Simulation summary

| formula | space group | system | functional | remark | common logarithm of the equilibrium pair formation constant at 100 °C (pairs over the product of unbound solutes, each normalised per host atom, at infinite dilution) | common logarithm of the equilibrium pair formation constant at 400 °C (pairs over the product of unbound solutes, each normalised per host atom, at infinite dilution) |
|---|---|---|---|---|---|---|
| hexagonal elemental ruthenium | P6_3/mmc | Mn_Ru-N_i pair, 96-atom host supercell | PBEsol on rescaled r2SCAN geometries | not checked against measurements; the functionals find different magnetic states; only an order of magnitude, with no vibrational entropy | 8.7 | 5.2 |